Computed values

gas-phase abstraction by NH₂ from Ru(C4H6)(PhEt) giving Ru(cyclo[C(CHCH₃)CHCHCHCHCH])(CH₂CHCHCH₂) and NH₃, PhEt: ethylbenzene / ωB97X-D3(BJ) / Hirshfeld stockholder charge on the first product's ruthenium atom: 0.33 e / interatomic distance R(N-H) of the newly created bond in the second product: 1.01 Å / Mayer bond order of the new N-H bond in the second product: 1.00 / q(N) (Hirshfeld, second product): -0.33 e
the gas-phase abstraction Ru(cymene)(chd) + CH3 → Ru(cyclo[C(C(CH3)2)CHCHC(CH3)CHCH])(chd) + CH4, chd: 1,3-cyclohexadiene, cymene: p-cymene / ωB97X-D3(BJ) / Hirshfeld stockholder charge on the first product's ruthenium atom: 0.33 e / interatomic distance R(C-H) of the newly created bond in the second product: 1.10 Å / Mayer bond order of the new C-H bond in the second product: 1.00 / q(C) (Hirshfeld, second product): -0.17 e